Relaxed structures from a DFT study of these cases:
- Mg on Ga's site with added H near the interface of Al2O3 on GaN(0001)
- Mg on Ga's site near the interface of Al2O3 on GaN(0001)

They can include metastable forms and reference structures, such as a clean host or a free molecule. Learned potentials proposed many of the starting structures, and made any amorphous part.

A periodic cell (Al52Ga74H4MgN75O79, charge +1), relaxed in HSE06:
285
Lattice="11.4785 0 0 -0.4415 11.47 0 -0.3313 -0.3754 23.6772" pbc="T T T"
N 7.856 5.5 0.041
N 0.791 10.088 0.037
N 8.737 2.46 0.113
N 2.524 4.006 0.071
N 10.95 4.787 0.112
N 6.959 8.557 0.15
N 6.537 0.175 0.234
N 0.334 1.692 0.188
N 4.746 6.268 0.166
N 3.904 9.367 0.177
N 1.679 7.067 0.254
N 10.042 7.835 0.291
N 9.152 10.894 0.274
Ga 5.156 1.486 0.663
Ga 2.156 2.197 0.69
Ga 7.35 3.741 0.663
Ga 4.306 4.473 0.74
Ga 2.544 10.629 0.728
Ga 8.299 0.733 0.842
Ga 10.473 3.014 0.759
Ga 1.219 5.244 0.784
Ga 9.574 6.005 0.787
Ga 6.553 6.754 0.762
Ga 3.479 7.579 0.804
Ga 0.338 8.361 0.837
Ga 5.664 9.831 0.816
Ga 10.963 11.341 0.783
Ga 8.681 9.089 0.87
N 5.186 1.445 2.662
N 2.112 2.202 2.668
N 10.501 2.974 2.717
N 7.394 3.729 2.672
N 4.304 4.493 2.71
N 1.225 5.257 2.728
N 9.61 6.009 2.738
N 6.532 6.789 2.728
N 3.443 7.567 2.743
N 2.547 10.627 2.693
N 10.949 11.382 2.726
N 8.288 0.694 2.775
N 0.353 8.332 2.777
N 8.717 9.099 2.793
N 5.648 9.858 2.759
Ga 3.435 0.936 3.335
Ga 5.64 3.217 3.324
Ga 4.764 6.275 3.349
Ga 6.509 0.187 3.36
Ga 0.354 1.698 3.353
Ga 8.728 2.486 3.362
Ga 2.547 3.975 3.352
Ga 10.942 4.752 3.378
Ga 7.843 5.497 3.352
Ga 1.682 7.034 3.393
Ga 10.045 7.798 3.392
Ga 6.958 8.571 3.398
Ga 3.868 9.358 3.363
Ga 0.801 10.127 3.403
Ga 9.184 10.884 3.391
N 6.52 0.186 5.314
N 3.439 0.952 5.297
N 0.341 1.711 5.313
N 8.738 2.47 5.323
N 5.641 3.226 5.288
N 2.543 3.97 5.314
N 10.939 4.752 5.336
N 7.835 5.501 5.306
N 4.772 6.287 5.306
N 1.73 6.976 5.307
N 9.973 7.781 5.304
N 6.95 8.594 5.342
N 3.864 9.36 5.319
N 0.806 10.198 5.31
N 9.186 10.883 5.342
Ga 5.187 1.456 5.948
Ga 4.309 4.504 5.923
Ga 6.534 6.801 5.949
Ga -0.082 -0.075 5.99
Ga 8.29 0.682 5.961
Ga 2.099 2.198 5.974
Ga 10.501 2.974 5.981
Ga 7.399 3.736 5.952
Ga 1.226 5.266 5.987
Ga 9.594 6.038 5.962
Ga 3.425 7.566 5.951
Mg 0.334 8.334 5.978
Ga 8.742 9.089 5.971
Ga 5.623 9.879 5.959
Ga 2.529 10.647 5.97
N -0.069 -0.093 7.947
N 8.298 0.667 7.911
N 5.178 1.45 7.893
N 2.099 2.198 7.933
N 10.521 2.951 7.938
N 7.415 3.737 7.898
N 4.313 4.511 7.866
N 9.606 6.018 7.915
N 6.545 6.812 7.891
N 3.429 7.573 7.9
N 8.766 9.089 7.921
N 5.633 9.882 7.902
N 2.536 10.632 7.922
N 1.219 5.256 7.959
N 0.35 8.31 8.016
Ga 8.743 2.45 8.544
Ga 5.638 3.233 8.507
Ga 4.773 6.297 8.494
Ga 6.985 8.612 8.52
Ga 3.864 9.359 8.544
Ga 6.518 0.199 8.558
Ga 3.428 0.927 8.591
Ga 0.355 1.665 8.639
Ga 2.574 3.976 8.55
Ga 10.91 4.748 8.585
Ga 7.85 5.523 8.565
Ga 1.672 7.06 8.591
Ga 10.085 7.783 8.599
Ga 0.794 10.065 8.629
Ga 9.204 10.872 8.582
N 5.635 3.257 10.424
N 4.789 6.318 10.411
N 6.991 8.668 10.445
N 6.493 0.248 10.497
N 3.403 0.928 10.539
N 8.745 2.454 10.473
N 2.604 3.975 10.505
N 7.816 5.531 10.519
N 3.856 9.376 10.478
N 9.226 10.883 10.525
N 0.349 1.638 10.628
N 10.878 4.744 10.553
N 1.709 7.022 10.575
N 10.065 7.747 10.554
N 0.811 10.025 10.595
Ga 1.225 5.216 11.017
Ga 7.393 3.719 11.055
Ga 4.379 4.557 11.079
Ga 6.517 6.872 11.079
Ga 3.495 7.588 11.094
Ga 8.775 9.11 11.104
Ga 5.633 9.925 11.066
Ga 8.285 0.674 11.172
Ga 5.152 1.524 11.167
Ga 2.126 2.216 11.217
Ga 10.476 2.932 11.153
Ga 2.542 10.617 11.224
Ga 9.534 6.021 11.289
Ga 0.341 8.236 11.259
Ga -0.505 11.274 11.313
H 8.33 0.624 12.709
O 1.092 5.033 12.841
O 6.602 7.398 12.834
O 4.805 1.941 12.93
O 7.317 3.368 12.87
O 4.769 4.778 12.919
O 3.904 7.512 12.885
O 9.084 8.969 12.927
O 5.337 9.999 12.876
O 1.836 2.465 13.049
O 10.39 3.009 13.081
O 9.037 6.135 13.139
O -0.241 10.719 13.103
O 2.564 10.839 13.101
O 0.23 7.855 13.165
Al 5.6 3.303 13.748
Al 8.157 7.679 13.676
Al 0.502 3.599 13.799
Al 5.311 8.387 13.812
Al 8.717 2.906 13.894
Al 4.041 6.077 13.918
Al 0.839 6.382 13.948
Al 4.171 10.892 13.944
Al 10.579 9.211 14.079
Al 1.135 11.142 14.325
Al 2.828 2.403 14.542
O 8.655 1.33 14.745
O -0.288 5.233 14.829
O 2.439 6.201 14.752
Al 9.339 5.739 14.923
O 6.975 8.626 14.854
O 5.529 0.479 15.007
O 4.121 3.583 14.999
O 4.265 9.423 14.975
O 5.095 6.867 15.058
O 9.64 7.627 15.104
O 3.04 0.748 15.223
O 0.42 0.784 15.191
O 6.661 2.979 15.218
O 8.971 4.025 15.184
O 0.708 9.622 15.236
O 9.449 10.253 15.22
Al 10.146 0.509 15.374
O 1.349 3.148 15.361
Al 7.023 1.173 15.586
O 7.532 5.949 15.667
Al 7.969 9.644 15.94
Al 6.507 7.329 16.128
Al 7.46 4.226 16.29
Al 4.5 0.844 16.498
Al 2.432 6.499 16.5
O 7.257 11.097 16.549
Al 0.622 1.986 16.645
Al -0.15 5.081 16.633
Al 4.34 3.958 16.728
Al 4.076 9.163 16.664
O 10.323 1.469 16.835
O 2.596 8.221 16.842
O 0.749 6.528 16.863
Al 0.971 9.073 16.887
O 9.737 5.827 16.962
Al 9.613 7.61 17.027
O 7.968 8.282 17.084
O 6.149 1.439 17.198
O 3.811 2.366 17.286
O 5.916 4.519 17.366
O 3.222 5.214 17.41
O 5.329 8.057 17.352
O 10.761 8.899 17.439
O 0.011 3.577 17.515
O 3.977 10.757 17.46
O 8.501 3.828 17.774
Al 9.544 2.461 18.03
Al 7.141 0.363 18.069
O 1.502 1.408 18.134
O 1.544 9.849 18.47
Al 9.059 5.36 18.701
O 8.489 1.181 18.753
Al 3.289 2.322 18.971
O 9.691 7.213 19.003
Al 5.065 7.683 19.066
Al 10.272 9.316 19.115
Al 1.528 -0.023 19.203
Al 5.885 4.641 19.191
O 5.904 10.795 19.247
O -0.636 11.03 19.309
Al 0.306 3.469 19.382
O 2.133 3.682 19.366
Al 2.921 5.326 19.372
O 4.642 6.015 19.419
O 3.739 8.816 19.43
O 8.682 10.123 19.376
Al 4.087 10.655 19.356
O 10.55 2.205 19.499
O 10.698 4.957 19.468
O 1.661 6.647 19.451
O 3.386 0.603 19.601
Al 1.933 8.449 19.648
Al 9.856 0.508 19.681
O 4.803 3.277 19.671
O 7.527 5.206 19.706
Al -0.207 6.669 19.819
O 6.488 8.102 19.943
Al 7.108 9.692 19.869
O 0.103 8.506 20.083
O 1.576 -0.284 21.136
O 0.53 3.619 21.311
O 3.039 5.143 21.302
O 3.973 10.625 21.322
O 9.314 0.636 21.413
O 6.724 2.095 21.356
O 3.403 2.286 21.55
Al 5.232 2.947 21.544
O 5.799 4.774 21.536
O 2.031 8.649 21.469
O 8.952 3.86 21.585
Al 7.595 5.132 21.641
O 10.778 6.323 21.561
O 7.234 9.759 21.639
Al 3.16 0.457 21.664
O 8.015 6.921 21.73
O 4.825 7.643 21.745
O 10.024 9.264 21.749
Al 2.232 3.645 21.848
Al 0.471 9.592 21.76
Al 8.339 2.138 21.898
Al 10.601 4.522 21.897
Al 6.626 8.07 21.883
Al 4.474 5.898 21.976
Al 3.658 9.005 21.994
Al 9.623 7.529 22.139
Al 8.76 10.479 22.129
H -0.018 1.301 22.846
H 6.242 -0.232 22.891
H 1.339 6.724 22.913
N 3.09 0.515 23.648
N 5.255 2.868 23.657

A periodic cell (Al52Ga74H5MgN75O79), relaxed in r2SCAN:
286
Lattice="11.4785 0 0 -0.4415 11.47 0 -0.3313 -0.3754 23.6772" pbc="T T T"
N 7.856 5.494 0.025
N 8.738 2.455 0.102
N 2.526 3.998 0.071
N 10.951 4.778 0.106
N 6.959 8.553 0.143
N 0.792 10.079 0.05
N 6.541 0.17 0.226
N 0.335 1.678 0.196
N 4.749 6.26 0.157
N 3.903 9.366 0.189
N 1.681 7.058 0.253
N 10.044 7.829 0.294
N 9.158 10.891 0.285
Ga 5.161 1.482 0.666
Ga 2.158 2.19 0.697
Ga 7.352 3.735 0.665
Ga 4.312 4.466 0.744
Ga 8.299 0.732 0.848
Ga 10.472 3.006 0.761
Ga 1.221 5.232 0.786
Ga 9.572 5.992 0.788
Ga 6.555 6.748 0.765
Ga 3.485 7.569 0.807
Ga 0.339 8.345 0.847
Ga 5.669 9.827 0.823
Ga 2.542 10.621 0.751
Ga 10.967 11.33 0.81
Ga 8.678 9.084 0.876
N 5.185 1.439 2.655
N 2.113 2.194 2.666
N 10.5 2.967 2.712
N 7.393 3.722 2.663
N 4.309 4.488 2.706
N 1.226 5.24 2.72
N 9.604 5.994 2.728
N 6.534 6.787 2.723
N 3.449 7.561 2.737
N 2.527 10.613 2.731
N 8.287 0.692 2.775
N 0.347 8.304 2.797
N 8.71 9.099 2.791
N 5.645 9.857 2.758
N 10.962 11.361 2.766
Ga 3.436 0.939 3.335
Ga 5.64 3.214 3.326
Ga 6.507 0.185 3.365
Ga 0.355 1.704 3.353
Ga 8.725 2.485 3.367
Ga 2.553 3.969 3.353
Ga 10.941 4.748 3.377
Ga 7.835 5.49 3.353
Ga 4.769 6.271 3.356
Ga 1.701 7.004 3.384
Ga 10.014 7.782 3.381
Ga 6.952 8.568 3.404
Ga 3.872 9.348 3.37
Ga 0.788 10.076 3.393
Ga 9.171 10.88 3.398
N 6.515 0.185 5.315
N 3.453 0.97 5.292
N 0.346 1.745 5.31
N 8.741 2.471 5.325
N 5.649 3.228 5.286
N 2.562 3.952 5.31
N 10.944 4.767 5.333
N 7.824 5.49 5.302
N 4.783 6.287 5.306
N 1.766 6.935 5.288
N 9.918 7.764 5.285
N 6.946 8.596 5.344
N 3.866 9.357 5.321
N 9.178 10.888 5.346
N 0.819 10.268 5.387
Ga 4.324 4.504 5.921
Ga 6.538 6.796 5.947
Ga 3.441 7.551 5.948
Ga 11.327 0.03 6.007
Ga 8.279 0.687 5.964
Ga 5.206 1.469 5.951
Ga 2.114 2.202 5.98
Ga 10.499 2.998 5.98
Ga 7.4 3.731 5.954
Ga 1.258 5.223 5.975
Ga 9.566 6.01 5.954
Mg 0.264 8.007 5.953
Ga 8.732 9.085 5.972
Ga 5.636 9.87 5.962
Ga 2.651 10.697 5.986
H 0.708 9.734 6.25
N 8.293 0.677 7.916
N 5.178 1.459 7.898
N 2.099 2.205 7.939
N 10.519 2.962 7.941
N 7.416 3.744 7.904
N 4.317 4.517 7.867
N 9.609 6.03 7.912
N 6.547 6.819 7.894
N 3.433 7.579 7.9
N 8.764 9.101 7.924
N 5.632 9.889 7.909
N 2.54 10.641 7.925
N -0.076 -0.078 7.951
N 1.222 5.266 7.954
N 0.354 8.337 7.962
Ga 8.739 2.459 8.545
Ga 5.637 3.243 8.509
Ga 2.575 3.989 8.544
Ga 4.773 6.307 8.487
Ga 6.981 8.621 8.516
Ga 3.866 9.365 8.544
Ga 6.513 0.209 8.56
Ga 3.428 0.943 8.595
Ga 0.351 1.684 8.639
Ga 10.908 4.762 8.575
Ga 7.848 5.536 8.559
Ga 1.674 7.077 8.573
Ga 10.079 7.806 8.584
Ga 0.79 10.086 8.638
Ga 9.192 10.884 8.582
N 5.634 3.262 10.434
N 4.785 6.328 10.411
N 6.991 8.673 10.449
N 6.49 0.257 10.507
N 3.402 0.935 10.547
N 8.742 2.459 10.483
N 2.604 3.983 10.506
N 7.817 5.539 10.521
N 10.068 7.761 10.545
N 3.854 9.383 10.484
N 9.22 10.895 10.529
N 0.348 1.647 10.632
N 10.878 4.753 10.553
N 1.703 7.036 10.566
N 0.806 10.037 10.594
Ga 1.227 5.225 11.003
Ga 10.476 2.941 11.143
Ga 7.395 3.728 11.053
Ga 4.38 4.566 11.07
Ga 6.514 6.876 11.07
Ga 3.492 7.593 11.088
Ga 8.775 9.116 11.094
Ga 5.636 9.929 11.061
Ga 8.282 0.676 11.18
Ga 5.151 1.53 11.174
Ga 2.127 2.224 11.21
Ga 0.341 8.244 11.249
Ga 2.544 10.622 11.216
Ga 9.537 6.029 11.274
Ga -0.511 11.284 11.307
H 8.315 0.623 12.714
O 1.102 5.038 12.835
O 6.588 7.39 12.835
O 4.796 1.945 12.948
O 7.318 3.379 12.878
O 4.772 4.786 12.915
O 3.885 7.514 12.89
O 9.076 8.975 12.925
O 5.343 10.001 12.878
O 1.837 2.465 13.049
O 10.395 3.012 13.082
O 9.035 6.137 13.135
O -0.249 10.723 13.102
O 2.563 10.847 13.1
O 0.226 7.867 13.165
Al 5.605 3.32 13.745
Al 8.146 7.68 13.662
Al 0.508 3.602 13.791
Al 5.3 8.385 13.806
Al 8.729 2.908 13.885
Al 4.027 6.072 13.918
Al 0.837 6.389 13.934
Al 4.176 10.896 13.936
Al 10.573 9.213 14.07
Al 1.136 11.154 14.311
Al 2.84 2.415 14.533
O 8.651 1.337 14.753
O -0.29 5.242 14.825
O 2.425 6.207 14.761
Al 9.339 5.74 14.913
O 6.967 8.625 14.856
O 5.53 0.476 15.013
O 4.117 3.612 14.996
O 4.255 9.424 14.972
O 5.083 6.861 15.063
O 9.648 7.628 15.104
O 0.415 0.797 15.175
O 3.035 0.761 15.229
O 6.647 2.984 15.229
O 8.977 4.021 15.187
O 0.716 9.64 15.236
O 9.443 10.25 15.222
Al 10.142 0.508 15.369
O 1.354 3.161 15.364
Al 7.02 1.181 15.591
O 7.529 5.945 15.656
Al 7.96 9.645 15.946
Al 6.501 7.322 16.127
Al 7.46 4.226 16.291
Al 4.494 0.848 16.499
Al 2.42 6.498 16.509
Al 0.621 1.98 16.636
Al -0.159 5.065 16.628
O 7.25 11.098 16.559
Al 4.344 3.971 16.726
Al 4.07 9.163 16.661
O 10.322 1.441 16.846
O 2.585 8.224 16.846
O 0.746 6.496 16.906
Al 0.979 9.113 16.891
O 9.731 5.828 16.962
Al 9.622 7.614 17.02
O 7.971 8.276 17.086
O 6.142 1.447 17.209
O 3.81 2.377 17.279
O 5.921 4.53 17.372
O 3.23 5.222 17.415
O 5.327 8.06 17.351
O 10.77 8.905 17.436
O -0.018 3.557 17.51
O 3.974 10.759 17.459
O 8.501 3.823 17.775
Al 9.555 2.461 18.029
Al 7.14 0.373 18.079
O 1.505 1.399 18.12
O 1.555 9.862 18.478
Al 9.058 5.365 18.696
O 8.488 1.191 18.762
Al 3.293 2.323 18.966
O 9.697 7.228 19.004
Al 5.068 7.682 19.065
Al 10.267 9.305 19.117
Al 1.528 -0.016 19.21
Al 5.888 4.641 19.202
O 2.13 3.682 19.344
O 5.901 10.799 19.253
O -0.633 11.023 19.31
Al 0.306 3.47 19.384
Al 2.923 5.324 19.372
O 4.644 6.016 19.425
O 3.742 8.816 19.426
O 8.678 10.124 19.354
Al 4.086 10.657 19.359
O 10.559 2.199 19.504
O 10.701 4.961 19.458
O 1.671 6.647 19.462
O 3.388 0.605 19.6
Al 9.858 0.503 19.678
O 4.802 3.272 19.668
O 7.532 5.216 19.703
Al 1.939 8.451 19.653
Al -0.197 6.67 19.817
O 6.495 8.099 19.938
Al 7.109 9.692 19.867
O 0.111 8.507 20.081
O 1.574 -0.28 21.145
O 6.727 2.08 21.336
O 0.534 3.619 21.306
O 3.04 5.134 21.299
O 3.975 10.624 21.325
O 9.321 0.629 21.412
O 3.4 2.282 21.549
Al 5.235 2.936 21.549
O 5.802 4.77 21.52
O 2.035 8.652 21.475
O 8.956 3.855 21.571
Al 7.599 5.132 21.645
O 10.785 6.321 21.559
O 7.241 9.761 21.637
Al 3.16 0.455 21.679
O 8.022 6.923 21.724
O 4.825 7.644 21.741
O 10.026 9.264 21.745
Al 0.472 9.59 21.772
Al 8.342 2.132 21.891
Al 2.232 3.64 21.862
Al 10.603 4.516 21.901
Al 6.629 8.07 21.885
Al 4.475 5.895 21.973
Al 3.662 9.005 22.011
Al 9.629 7.526 22.145
Al 8.764 10.48 22.144
H 6.247 -0.235 22.882
H -0.021 1.271 22.852
H 1.337 6.719 22.91
N 5.258 2.862 23.64
N 3.091 0.504 23.655

A periodic cell (Al52Ga74H5MgN75O79), relaxed in r2SCAN:
286
Lattice="11.4785 0 0 -0.4415 11.47 0 -0.3313 -0.3754 23.6772" pbc="T T T"
N 7.859 5.497 0.026
N 8.741 2.46 0.105
N 2.532 4.004 0.069
N 10.954 4.784 0.104
N 6.96 8.555 0.141
N 0.795 10.08 0.055
N 6.541 0.175 0.226
N 0.34 1.697 0.173
N 4.755 6.263 0.157
N 3.913 9.367 0.173
N 1.678 7.072 0.281
N 10.054 7.838 0.315
N 9.151 10.896 0.27
Ga 5.163 1.487 0.67
Ga 2.162 2.194 0.697
Ga 7.355 3.739 0.67
Ga 4.315 4.47 0.748
Ga 2.558 10.632 0.727
Ga 8.3 0.737 0.848
Ga 10.475 3.012 0.763
Ga 1.223 5.233 0.781
Ga 9.575 5.993 0.785
Ga 6.56 6.751 0.769
Ga 3.496 7.577 0.799
Ga 5.671 9.832 0.822
Ga 10.96 11.351 0.775
Ga 0.342 8.363 0.896
Ga 8.674 9.096 0.87
N 5.193 1.448 2.658
N 2.116 2.194 2.667
N 10.5 2.979 2.713
N 7.395 3.726 2.668
N 4.311 4.491 2.71
N 1.229 5.231 2.715
N 9.602 5.988 2.725
N 6.543 6.789 2.727
N 3.473 7.566 2.729
N 2.568 10.637 2.68
N 10.937 11.404 2.709
N 8.288 0.697 2.774
N 8.696 9.113 2.783
N 5.645 9.862 2.757
N 0.355 8.332 2.872
Ga 3.448 0.945 3.346
Ga 5.644 3.216 3.334
Ga 6.51 0.189 3.369
Ga 0.35 1.715 3.361
Ga 8.727 2.487 3.371
Ga 2.557 3.961 3.363
Ga 10.944 4.75 3.387
Ga 7.836 5.487 3.365
Ga 4.782 6.27 3.362
Ga 1.751 6.972 3.353
Ga 9.958 7.776 3.351
Ga 6.943 8.576 3.411
Ga 3.871 9.36 3.372
Ga 0.821 10.216 3.363
Ga 9.178 10.892 3.398
Mg 0.348 8.319 5.226
N 6.522 0.182 5.319
N 3.446 0.943 5.303
N 0.341 1.716 5.318
N 8.743 2.468 5.328
N 5.648 3.221 5.294
N 2.551 3.959 5.319
N 10.946 4.757 5.34
N 7.844 5.495 5.314
N 4.786 6.283 5.313
N 1.762 6.949 5.286
N 9.937 7.773 5.286
N 3.86 9.355 5.323
N 0.813 10.233 5.292
N 9.188 10.881 5.346
N 6.946 8.595 5.351
Ga 4.319 4.498 5.923
Ga 6.545 6.792 5.949
Ga 3.44 7.552 5.945
Ga -0.079 -0.073 5.988
Ga 8.294 0.678 5.963
Ga 5.195 1.451 5.951
Ga 2.109 2.189 5.971
Ga 10.509 2.975 5.979
Ga 7.406 3.73 5.955
Ga 1.242 5.255 5.98
Ga 9.604 6.029 5.962
Ga 8.739 9.084 5.969
Ga 5.623 9.872 5.961
Ga 2.54 10.637 5.971
H 0.344 8.351 7.177
N 8.298 0.666 7.919
N 5.181 1.451 7.9
N 2.099 2.194 7.939
N 10.519 2.957 7.945
N 7.416 3.735 7.907
N 4.317 4.511 7.872
N 9.609 6.021 7.924
N 6.55 6.813 7.899
N 3.431 7.572 7.905
N 8.766 9.09 7.93
N 5.629 9.883 7.912
N 2.534 10.63 7.931
N -0.072 -0.092 7.956
N 1.222 5.258 7.964
N 0.348 8.316 8.182
Ga 8.74 2.449 8.545
Ga 5.637 3.233 8.508
Ga 2.576 3.971 8.543
Ga 4.779 6.298 8.489
Ga 6.974 8.619 8.518
Ga 3.863 9.363 8.546
Ga 6.515 0.203 8.559
Ga 3.431 0.934 8.588
Ga 0.348 1.677 8.632
Ga 10.908 4.751 8.585
Ga 7.843 5.521 8.562
Ga 1.724 7.015 8.623
Ga 10.007 7.771 8.639
Ga 9.198 10.879 8.585
Ga 0.807 10.148 8.675
N 5.634 3.255 10.436
N 4.786 6.323 10.415
N 6.49 0.251 10.508
N 3.403 0.926 10.546
N 8.742 2.452 10.485
N 2.604 3.974 10.509
N 7.818 5.532 10.527
N 6.991 8.668 10.453
N 3.854 9.377 10.49
N 9.222 10.887 10.536
N 0.347 1.639 10.633
N 10.879 4.746 10.564
N 1.708 7.023 10.595
N 10.06 7.751 10.579
N 0.808 10.033 10.621
Ga 1.228 5.208 11.02
Ga 10.476 2.93 11.147
Ga 7.394 3.718 11.055
Ga 4.381 4.559 11.072
Ga 6.517 6.87 11.076
Ga 3.501 7.589 11.103
Ga 8.768 9.117 11.116
Ga 5.635 9.925 11.063
Ga 8.281 0.671 11.183
Ga 5.15 1.524 11.175
Ga 2.127 2.213 11.209
Ga 2.549 10.618 11.23
Ga 9.534 6.013 11.295
Ga 0.342 8.239 11.272
Ga -0.513 11.281 11.324
H 8.314 0.615 12.717
O 1.103 5.027 12.849
O 6.594 7.386 12.842
O 7.319 3.372 12.88
O 4.776 4.783 12.917
O 3.894 7.512 12.901
O 9.075 8.974 12.944
O 5.347 9.997 12.882
O 4.792 1.943 12.95
O 1.836 2.453 13.05
O 10.395 3.004 13.088
O -0.25 10.72 13.117
O 2.567 10.841 13.112
O 9.037 6.131 13.15
O 0.228 7.859 13.178
Al 5.606 3.315 13.747
Al 8.149 7.674 13.677
Al 0.51 3.589 13.798
Al 5.308 8.382 13.814
Al 8.728 2.906 13.892
Al 4.035 6.067 13.925
Al 0.84 6.381 13.947
Al 4.181 10.891 13.943
Al 10.573 9.21 14.087
Al 1.138 11.15 14.323
Al 2.846 2.409 14.53
O 8.651 1.333 14.757
O -0.288 5.237 14.835
O 2.433 6.202 14.764
Al 9.344 5.736 14.928
O 6.97 8.621 14.864
O 5.531 0.476 15.017
O 4.119 3.608 14.999
O 4.264 9.421 14.979
O 5.089 6.854 15.072
O 9.65 7.628 15.114
O 0.418 0.794 15.186
O 3.037 0.759 15.236
O 6.648 2.983 15.232
O 8.976 4.017 15.193
O 0.717 9.633 15.244
O 9.446 10.252 15.236
Al 10.145 0.51 15.376
O 1.361 3.155 15.364
Al 7.021 1.179 15.595
O 7.534 5.946 15.665
Al 7.961 9.644 15.954
Al 6.504 7.32 16.137
Al 7.459 4.225 16.296
Al 4.494 0.849 16.505
Al 2.428 6.503 16.509
Al 0.627 1.985 16.642
Al -0.148 5.077 16.637
O 7.247 11.097 16.563
Al 4.343 3.97 16.73
Al 4.077 9.166 16.668
O 10.323 1.459 16.844
O 0.749 6.52 16.892
O 2.596 8.225 16.851
Al 0.98 9.098 16.897
O 9.737 5.829 16.97
Al 9.623 7.615 17.03
O 7.972 8.277 17.095
O 6.144 1.448 17.212
O 3.811 2.377 17.287
O 5.92 4.531 17.374
O 3.226 5.222 17.417
O 5.331 8.061 17.357
O 10.77 8.907 17.443
O 0.003 3.57 17.515
O 3.977 10.76 17.464
O 8.5 3.827 17.781
Al 9.549 2.463 18.034
Al 7.139 0.372 18.083
O 1.503 1.4 18.126
O 1.557 9.858 18.48
Al 9.061 5.367 18.703
O 8.489 1.189 18.762
Al 3.304 2.327 18.979
O 9.699 7.226 19.009
Al 5.072 7.68 19.071
Al 10.272 9.309 19.124
Al 1.531 -0.017 19.211
Al 5.893 4.643 19.205
O 5.904 10.794 19.253
O -0.631 11.027 19.314
Al 0.312 3.47 19.386
O 2.137 3.683 19.351
Al 2.924 5.327 19.374
O 4.645 6.014 19.423
O 3.746 8.815 19.431
O 8.682 10.126 19.359
Al 4.089 10.657 19.362
O 10.558 2.204 19.503
O 10.704 4.962 19.468
O 1.67 6.647 19.459
O 3.391 0.606 19.601
Al 9.861 0.506 19.68
O 4.812 3.272 19.67
O 7.535 5.22 19.707
Al 1.941 8.451 19.656
Al -0.197 6.673 19.826
O 6.506 8.09 19.935
Al 7.113 9.686 19.861
O 0.114 8.508 20.087
O 1.58 -0.284 21.145
O 6.73 2.08 21.339
O 0.538 3.617 21.307
O 3.042 5.14 21.3
O 3.98 10.626 21.321
O 9.322 0.634 21.409
O 3.405 2.288 21.541
O 5.808 4.772 21.52
O 2.04 8.648 21.477
Al 5.241 2.939 21.553
O 8.959 3.858 21.572
Al 7.604 5.136 21.649
O 10.793 6.325 21.569
O 7.237 9.76 21.631
Al 3.166 0.46 21.675
O 8.034 6.926 21.733
O 4.833 7.641 21.733
O 10.028 9.265 21.748
Al 0.477 9.588 21.777
Al 8.345 2.135 21.895
Al 2.237 3.643 21.86
Al 10.607 4.518 21.899
Al 6.636 8.068 21.884
Al 4.48 5.895 21.974
Al 3.671 9.004 22
Al 8.76 10.481 22.132
Al 9.641 7.53 22.162
H -0.009 1.313 22.829
H 6.246 -0.229 22.882
H 1.314 6.75 22.939
N 3.097 0.516 23.642
N 5.261 2.867 23.642
